Calculated properties

Ba$_2$LaNpO$_6$ in P2$_1$/c, no. 14; r2SCAN shifted to the HSE06 gap; refractive index at 589 nm (at 62° from a): 1.99; refractive index at 589 nm (along b): 2.00; refractive index at 589 nm (at 27° from c): 2.01
HgMn$_4$Br$_8$ in R-3m, no. 166; r2SCAN+U+rVV10 shifted to the HSE06 gap; refractive index at 589 nm (across c): 1.89; refractive index at 589 nm (along c): 1.87
KCu2InCl6 in R-3; r2SCAN+rVV10 shifted to the HSE06 gap; refractive index at 589 nm (across c): 1.94; refractive index at 589 nm (along c): 1.74
AgCuF$_6$ in R-3, no. 148; r2SCAN shifted to the HSE06 gap; refractive index at 589 nm (across c): 2.49; refractive index at 589 nm (along c): 2.61
CaAl$_2$SiO$_6$ in Cc, no. 9; r2SCAN shifted to the HSE06 gap; refractive index at 589 nm (at 26° from a): 1.70; refractive index at 589 nm (along b): 1.71; refractive index at 589 nm (at 42° from c): 1.72 [observed: CaAl2SiO6 (clinopyroxene, C2/c): refractive index 1.735 (at 589 nm, greatest principal value)]
CrVI4 in P-1; r2SCAN+U+rVV10 shifted to the HSE06 gap; refractive index at 589 nm (at 27° from c): 2.17; refractive index at 589 nm (at 49° from b): 2.28; refractive index at 589 nm (at 43° from b): 2.37
PdSi64 in R-3m; r2SCAN shifted to the HSE06 gap; refractive index at 589 nm (across c): 3.94; refractive index at 589 nm (along c): 3.86
ilmenite-type MgSnO3 in R-3; r2SCAN shifted to the HSE06 gap; refractive index at 589 nm (across c): 1.89; refractive index at 589 nm (along c): 1.85
Ca$_3$Sc$_2$(SeO$_3$)$_6$ in R-3c, no. 167; r2SCAN shifted to the HSE06 gap; refractive index at 589 nm (across c): 1.90; refractive index at 589 nm (along c): 1.78
AlSbO4 in Cmmm; r2SCAN shifted to the HSE06 gap; refractive index at 589 nm (along a): 1.91; refractive index at 589 nm (along b): 1.84; refractive index at 589 nm (along c): 1.92
FeIn$_2$SnO$_6$ in P1, no. 1; r2SCAN+U shifted to the HSE06 gap; refractive index at 589 nm (nearly perpendicular to the ab plane): 2.09; refractive index at 589 nm (at 13° from a): 2.14; refractive index at 589 nm (at 42° from b): 2.14
RbCu$_2$TaTe$_4$ in Ama2, no. 40; r2SCAN+rVV10 shifted to the HSE06 gap; refractive index at 589 nm (along a): 3.45; refractive index at 589 nm (along b): 3.34; refractive index at 589 nm (along c): 3.43
Ag6RuF12 in R-3; r2SCAN shifted to the HSE06 gap; refractive index at 589 nm (across c): 1.18; refractive index at 589 nm (along c): 1.47
Rb2AuBr7 in I4/mmm; r2SCAN+rVV10 shifted to the HSE06 gap; refractive index at 589 nm (across c): 3.47; refractive index at 589 nm (along c): 3.35
Pb$_3$UO$_6$ in Pnma, no. 62; r2SCAN shifted to the HSE06 gap; refractive index at 589 nm (along a): 2.38; refractive index at 589 nm (along b): 2.29; refractive index at 589 nm (along c): 2.40
Hf$_2$RuPdBi$_2$ in I-42d, no. 122; r2SCAN shifted to the HSE06 gap; refractive index at 589 nm (across c): 5.12; refractive index at 589 nm (along c): 5.29
C$_6$H$_{14}$ClNO in P2$_1$, no. 4; r2SCAN+rVV10 shifted to the HSE06 gap; refractive index at 589 nm (at 33° from a): 1.58; refractive index at 589 nm (along b): 1.60; refractive index at 589 nm (at 22° from c): 1.61
NaTlI$_2$ in R-3m, no. 166; r2SCAN shifted to the HSE06 gap+SOC; refractive index at 589 nm (across c): 2.27; refractive index at 589 nm (along c): 2.37
C12H18Br4 in Cc; r2SCAN+rVV10 shifted to the HSE06 gap; refractive index at 589 nm (nearly perpendicular to the ab plane): 1.72; refractive index at 589 nm (along b): 1.77; refractive index at 589 nm (at 4° from a): 1.77
Ba$_4$PbS$_5$ in I4, no. 79; r2SCAN shifted to the HSE06 gap+SOC; refractive index at 589 nm (across c): 2.44; refractive index at 589 nm (along c): 2.49
V5O4(BO3)2 in P21212; r2SCAN+U shifted to the HSE06 gap; refractive index at 589 nm (along a): 2.27; refractive index at 589 nm (along b): 1.28; refractive index at 589 nm (along c): 2.17
AgXeF$_9$ in I4/m, no. 87; r2SCAN+rVV10 shifted to the HSE06 gap; refractive index at 589 nm (across c): 1.79; refractive index at 589 nm (along c): 1.82
Li$_6$CrO$_5$Br in I-4m2, no. 119; r2SCAN+U shifted to the HSE06 gap; refractive index at 589 nm (across c): 1.86; refractive index at 589 nm (along c): 1.85
WMoTe$_3$Se in P3m1, no. 156; r2SCAN shifted to the HSE06 gap+SOC; refractive index at 589 nm (across c): 4.65; refractive index at 589 nm (along c): 3.82